First-principles data

According to r2SCAN meta-GGA, Sc4PSe3 (I4/mmm, tetragonal) has an EFG V_zz (P) of -2.52 ×10²¹ V/m² and a P-site field-gradient asymmetry parameter of 0.00.

At the r2SCAN+rVV10 level, C11H15N3O3S (P-1, triclinic) shows a N 2p electron count per atom (filled states) of 3.4, a mean energy of the filled nitrogen 2p states measured from the valence band edge of -4.69 eV, a S 3p electron count per atom (filled states) of 1.5 and a mean energy of the filled sulfur 3p states measured from the valence band edge of -7.61 eV.